First-principles data

Bi1 Ir1 O6 Sn1 (#163) by r2SCAN → B 126 GPa
Mg6 Pt2 Sn1 (#71) by r2SCAN → interband ε2 at 3 eV 7.6, interband ε2 at 5 eV 3.7
Al2 Cu9 Zn1 (#123) by r2SCAN → NN Cu–Al separation 2.57 Å, smallest copper–copper separation d_min 2.57 Å, NN Cu–Zn separation 2.57 Å
AgGeSbO5 (C2/c), 121Sb Mössbauer spectrum by r2SCAN → Sb Mössbauer isomer shift with respect to InSb 8.74 mm/s, eQV_zz(Sb) 3.30 mm/s, Sb-site Vzz 7.52 ×10²¹ V/m², ηQ(Sb) 0.98